When Sc₄Y₂AsS₅ in P1 is calculated with PBEsol, the longitudinal speed of sound in a polycrystal is 6.337 km/s, the transverse speed of sound in a polycrystal is 3.560 km/s and the elastic Debye temperature is 444.3 K.